Computed values

* gas-phase reaction MoOBr3 → MoBr3 + O: r2SCAN+rVV10//PBE0-D3(BJ) (remark: not checked against measurements) reaction enthalpy at 298 K 622.5 kJ/mol
* gas-phase ligand exchange Cu(iPr-amd) + Al(CH3)2Cl → CuCl + Al(iPr-amd)(CH3)2, iPr-amd: N,N'-diisopropylacetamidinate: PW6B95-D3(BJ)//ωB97X-D3(BJ) (remark: not checked against measurements) reaction enthalpy at 298 K -95.8 kJ/mol
* gas-phase reaction Zn(nPr)2 → ZnH(nPr) + propene: r2SCAN-D4//PBE0-D3(BJ) (remark: not checked against measurements) reaction enthalpy at 298 K 97.5 kJ/mol
* gas-phase reaction InH2(tBu) → InH + isobutane: PBE0-D3(BJ) (remark: not checked against measurements) reaction enthalpy at 298 K -37.0 kJ/mol, reaction entropy at 298 K and 1 bar 117 J/(mol K)
* the gas-phase reaction ZrI3 → ZrI2 + I: ωB97M-V//PBE0-D3(BJ) (remark: not checked against measurements; a ground state's spin is unsure) reaction enthalpy at 298 K 344.5 kJ/mol
* bimolecular oxidative-addition reaction between Co(CO)<sub>2</sub>(NO)(g) and NH<sub>3</sub>(g) producing CoH(NH<sub>2</sub>)(CO)<sub>2</sub>(NO)(g): PW6B95-D3(BJ)//ωB97X-D3(BJ) (remark: the same calculation in ωB97M-V missed its lab check on transition metals' reaction enthalpies; spin-contaminated; a species has a lower, rearranged form; the path may end in a higher isomer of the product) reaction enthalpy at 298 K 102.6 kJ/mol
* the gas-phase ligand exchange Co(acac)2 + BH3 → CoH(acac) + BH2OC(CH3)(CHC(CH3)(O)), acac: acetylacetonate: r2SCAN-D4//ωB97X-D3(BJ) (remark: not checked against measurements) reaction enthalpy at 298 K 11.4 kJ/mol
* the gas-phase reaction Mo((CH3)3CN)2Cl2 → Mo((CH3)3CN)Cl2 + (CH3)3CN: optB88-vdW//PBE0-D3(BJ) (remark: not checked against measurements; a species has a lower, rearranged form) reaction enthalpy at 298 K 474.4 kJ/mol
* gas-phase silylation reaction PtCl2(CO)2 + SiH2Cl2 → Pt(SiHCl2)Cl(CO)2 + HCl: PBE0-D3(BJ)//ωB97X-D3(BJ) (remark: not checked against measurements) reaction enthalpy at 298 K -31.5 kJ/mol
* the gas-phase reaction AlH2(iPr-amd) → AlH(iPr-amd) + H, iPr-amd: N,N'-diisopropylacetamidinate: CCSD(T)//PBE0-D3(BJ) (remark: not checked against measurements) reaction enthalpy at 298 K 366.4 kJ/mol
* bimolecular gas-phase exchange MoCl<sub>4</sub> + Si<sub>2</sub>H<sub>6</sub> → MoHCl<sub>3</sub> + SiH<sub>3</sub>SiH<sub>2</sub>Cl: PW6B95-D3(BJ)//ωB97X-D3(BJ) (remark: not checked against measurements) reaction enthalpy at 298 K 24.5 kJ/mol
* the gas-phase reaction Ni(CH2CHCH2)2 → Ni + CH2CHCH2CH2CHCH2: r2SCAN+rVV10//PBE0-D3(BJ) (remark: not checked against measurements; a ground state's spin is unsure) reaction enthalpy at 298 K 361.7 kJ/mol
* the gas-phase protolysis Si(CH3)3(N(CH3)2) + N2H4 → Si(CH3)2(N(CH3)2)(NHNH2) + CH4: r2SCAN-D4//ωB97X-D3(BJ) reaction enthalpy at 298 K -74.0 kJ/mol
* bimolecular gas-phase exchange GaF<sub>3</sub> + TiCl<sub>4</sub> → GaClF<sub>2</sub> + TiCl<sub>3</sub>F: r2SCAN-D4//ωB97X-D3(BJ) (remark: not checked against measurements) reaction enthalpy at 298 K -59.2 kJ/mol
* gas-phase reaction between MoOF<sub>4</sub> and SiH<sub>2</sub>Cl<sub>2</sub> yielding the addition product Mo(SiH<sub>2</sub>ClO)ClF<sub>4</sub>: r2SCAN-D4//ωB97X-D3(BJ) (remark: not checked against measurements) reaction enthalpy at 298 K 7.3 kJ/mol
* gas-phase reaction Al(CH3)ClF → Al(CH3)Cl + F: CCSD(T)//PBE0-D3(BJ) (remark: not checked against measurements) reaction enthalpy at 298 K 659.4 kJ/mol
* gas-phase reaction Ti(NEt2)4 → Ti(NHEt)(NEt2)3 + C2H4: PBE0-D3(BJ) (remark: not checked against measurements) reaction enthalpy at 298 K 83.0 kJ/mol, reaction entropy at 298 K and 1 bar 174 J/(mol K)
* gas-phase reaction CH3C(O)NCH2 → CH2CO + CH2NH: RPBE//PBE0-D3(BJ) (remark: not checked against measurements) reaction enthalpy at 298 K 89.5 kJ/mol
* the gas-phase reaction Sc(OtBu)3 + NH3 → Sc(NH2)(OtBu)2 + tBuOH: CCSD(T)//PBE0-D3(BJ) (remark: not checked against measurements) reaction enthalpy at 298 K 81.2 kJ/mol
* the gas-phase addition WO2Cl2 + H2 → WH(O)(OH)Cl2: CCSD(T)//ωB97X-D3(BJ) (remark: not checked against measurements) reaction enthalpy at 298 K 51.6 kJ/mol
* gas-phase ligand exchange Cu(Me-amd) + SiH3N(CH3)2 → Cu(N(CH3)2) + SiH3N(C(CH3)(NCH3))(CH3), Me-amd: N,N'-dimethylacetamidinate: PW6B95-D3(BJ)//ωB97X-D3(BJ) (remark: not checked against measurements) reaction enthalpy at 298 K 69.8 kJ/mol
* gas-phase reaction Nb(NtBu)(NEt2)3 → Nb(NtBu)(NHEt)(NEt2)2 + C2H4: PBE0-D3(BJ) (remark: not checked against measurements) reaction enthalpy at 298 K 92.9 kJ/mol, reaction entropy at 298 K and 1 bar 174 J/(mol K)
* the gas-phase reaction cyclo[CH(CH2CH3)CH2CH2CH2CH2CH2] → cyclo[CH(CH2)CH2CH2CH2CH2CH2] + CH3: r2SCAN-D4//PBE0-D3(BJ) (remark: not checked against measurements) reaction enthalpy at 298 K 335.2 kJ/mol
* homogeneous gas-phase silylation step MoF<sub>6</sub> + SiH<sub>4</sub> → Mo(SiH<sub>3</sub>)F<sub>5</sub> + HF: PW6B95-D3(BJ)//ωB97X-D3(BJ) (remark: not checked against measurements) reaction enthalpy at 298 K 71.3 kJ/mol
* the gas-phase reaction GaH2(NEtMe) → GaH + HNEtMe: r2SCAN-D4//PBE0-D3(BJ) (remark: not checked against measurements) reaction enthalpy at 298 K 132.3 kJ/mol
* gas-phase reaction NbCl5 + NH3 → NbCl4(NH2) + HCl: ωB97M-V//PBE0-D3(BJ) (remark: not checked against measurements) reaction enthalpy at 298 K 13.9 kJ/mol, Gibbs energy of reaction at 298 K and 1 bar 13 kJ/mol, Gibbs energy of reaction at 500 K and 1 bar 12 kJ/mol, Gibbs energy of reaction at 700 K and 1 bar 10 kJ/mol
* gas-phase reaction TeH(NEt2) → TeH2 + EtN=CHMe: r2SCAN-D4//PBE0-D3(BJ) (remark: not checked against measurements) reaction enthalpy at 298 K 17.3 kJ/mol
* the gas-phase reaction MoO2Cl2 → MoOCl2 + O: PBE0-D3(BJ) (remark: not checked against measurements) reaction enthalpy at 298 K 571.6 kJ/mol, reaction entropy at 298 K and 1 bar 160 J/(mol K)
* gas-phase reaction TeH(NEtMe) → TeH2 + MeN=CHMe: CCSD(T)//PBE0-D3(BJ) (remark: not checked against measurements) reaction enthalpy at 298 K 21.8 kJ/mol
* the gas-phase reaction MoBr4 + NH3 → MoBr3(NH2) + HBr: ωB97M-V//PBE0-D3(BJ) (remark: not checked against measurements) reaction enthalpy at 298 K 48.3 kJ/mol, Gibbs energy of reaction at 298 K and 1 bar 42 kJ/mol, Gibbs energy of reaction at 500 K and 1 bar 35 kJ/mol, Gibbs energy of reaction at 700 K and 1 bar 28 kJ/mol
* the gas-phase reaction NiCl2 + H2 → NiHCl + HCl: ωB97M-V//PBE0-D3(BJ) (remark: not checked against measurements; the program warned about an electronic state) reaction enthalpy at 298 K 133.0 kJ/mol, Gibbs energy of reaction at 298 K and 1 bar 121 kJ/mol, Gibbs energy of reaction at 500 K and 1 bar 112 kJ/mol, Gibbs energy of reaction at 700 K and 1 bar 104 kJ/mol
* the gas-phase reaction Mn(EtCp)2 + NH3 → Mn(EtCp)(NH2) + EtCpH: ωB97M(2)//PBE0-D3(BJ) (remark: not checked against measurements; the functionals disagree widely; far from the other functionals; a ground state's spin is unsure) reaction enthalpy at 298 K 194.1 kJ/mol